DFT results

At the harmonic transition-state theory on RPBE//rev-vdW-DF2 level, the reaction N2O* → NO* + N* on Rh(111) precovered with 9.9 O per nm² (1.01 nm² cell) (remark: the layer rearranges into a higher form than its reference, and a lower one may exist; the barrier may be far too high, as the path may not begin at the reactant's lowest pose; the search may have missed a lower arrangement of the layer; the saddle is mainly another motion than the bond's breaking) shows a log10 of the reverse rate constant in s⁻¹ at 300 °C, per site at unit coverages of 6.6.

At the harmonic transition-state theory on RPBE//rev-vdW-DF2 level, the reaction SiH4* → SiH3* + H* on Co/Si-terminated CoSi(100) precovered with 13.7 Si per nm² (1.17 nm² cell) shows a log10 of the reverse rate constant in s⁻¹ at 300 °C, per site at unit coverages of -5.5 and a log10 of the reactive sticking probability at 300 °C of -11.3.

According to harmonic transition-state theory on RPBE//rev-vdW-DF2, ligand dissociation on Al/Co-terminated CoAl(110) (*Co(cyclo[CCHCHCHCH])(CO)$_2$ → *Co(CO)$_2$ + *cyclo[CCHCHCHCH]) (remark: a ligand is bound by another atom than usual; no saddle, and the path may rise further) has a log10 of the reverse rate constant in s⁻¹ at 300 °C, per site at unit coverages of 7.5.

At the harmonic transition-state theory on RPBE//rev-vdW-DF2 level, the reaction Ru(EtCp)(dmpd)* + O* → Ru(CH3C(CH2)CHC(CH2)CH2)(EtCp)* + OH* on Ru(10-15) (dmpd: 2,4-dimethylpentadienyl) (remark: an adsorbate's ring lies on the surface, and has nearly left its metal; the barrier may be far too high, as the path may not begin at the reactant's lowest pose) shows a log10 of the reverse rate constant in s⁻¹ at 300 °C, per site at unit coverages of -13.6.

According to harmonic transition-state theory on RPBE//rev-vdW-DF2, the reaction Mo(C6H6)2* + O* → Mo(C6H6)* + cyclo[CH(O)CHCHCHCHCH]* on Mo(110) (remark: an adsorbate's ring lies on the surface, and has nearly left its metal; the path may rise further; only an estimate, as no saddle converged) has a log10 of the reverse rate constant in s⁻¹ at 300 °C, per site at unit coverages of -1.4.

At the harmonic transition-state theory on r²SCAN+rVV10//rev-vdW-DF2 level, Ru–ligand bond scission on Al/Ru-terminated RuAl(110) (Ru(cyclo[CCHCHCHCHCH])* → Ru* + cyclo[CCHCHCHCHCH]*) (remark: the same calculation in rev-vdW-DF2 missed its lab check on barriers; the saddle has no imaginary mode on a rigid slab; the slab's lower magnetic state isn't used) shows a log10 of the reverse rate constant in s⁻¹ at 300 °C, per site at unit coverages of 9.5.

At the harmonic transition-state theory on optB88-vdW//rev-vdW-DF2 level, the reaction AlH(CH3)2* → AlH(CH3)* + CH3* on Al/Ir-terminated IrAl(110) precovered with 2.9 CH2CHCH2 per nm² (1.02 nm² cell) (remark: the same calculation in rev-vdW-DF2 missed its lab check on clean surfaces' barriers; a bond is so stretched that an adsorbate may be little more than its pieces; the barrier may be far too high, as the path may not begin at the reactant's lowest pose) shows a log10 of the reverse rate constant in s⁻¹ at 300 °C, per site at unit coverages of 1.1.

According to harmonic transition-state theory on RPBE//rev-vdW-DF2, the reaction NiCp(NO)* → Ni(NO)* + (Cp)* on Al-terminated NiAl(100) (remark: it probably has a faster way to split; no saddle, and the path may rise further) has a log10 of the reverse rate constant in s⁻¹ at 300 °C, per site at unit coverages of 3.6 and a log10 of the reactive sticking probability at 300 °C of 0.0.

At the harmonic transition-state theory on RPBE//rev-vdW-DF2 level, the reaction SiH2I2* → SiH2I* + I* on Si-terminated CoSi2(111) precovered with 3.4 (EtCp) per nm² (1.49 nm² cell) (remark: the layer rearranges into a higher form than its reference, and a lower one may exist; the layer has a lower arrangement that the search missed; a lower path may have been missed; no saddle, and the path may rise further) shows a log10 of the reverse rate constant in s⁻¹ at 300 °C, per site at unit coverages of -11.0.

At the harmonic transition-state theory on optB88-vdW//rev-vdW-DF2 level, the reaction Ir(MeCp)(chd)* → Ir(cyclo[CH2CHCHCHCHCH])(MeCp)* + H* on Ir(111) (chd: 1,3-cyclohexadiene) (remark: the same calculation in rev-vdW-DF2 missed its lab check on barriers; an adsorbate's ring lies on the surface, and has nearly left its metal) shows a log10 of the reverse rate constant in s⁻¹ at 300 °C, per site at unit coverages of -12.3.

According to harmonic transition-state theory on RPBE//rev-vdW-DF2, the reaction Si2H6* → SiH3SiH2* + H* on Si-terminated MnP-type RhSi(011) (axes b < a < c) precovered with 4.4 CH2CHCH2 per nm² (1.58 nm² cell) (remark: the layer rearranges into a higher form than its reference, and a lower one may exist; the barrier may be too high, as the path starts above the reactants' lowest state; the saddle is mainly another motion than the bond's breaking) has a log10 of the reverse rate constant in s⁻¹ at 300 °C, per site at unit coverages of -7.4.

According to harmonic transition-state theory on optB88-vdW//rev-vdW-DF2, the splitting of surface-bound SiH$_2$I$_2$ into adsorbed SiHI$_2$ and one hydrogen adatom on the silicon-terminated (10$\bar{1}$2) face of TaSi$_2$ precovered with 6.5 iodine atoms per square nanometer (1.53 nm² cell) (remark: the same calculation in rev-vdW-DF2 missed its lab check on clean surfaces' barriers; the surface itself rearranges; the layer rearranges into a higher form than its reference, and a lower one may exist; the barrier may be far too high, as the path may not begin at the reactant's lowest pose; the search may have missed a lower arrangement of the layer; a lower path, on which other bonds change too, may exist) has a log10 of the reverse rate constant in s⁻¹ at 300 °C, per site at unit coverages of 1.0.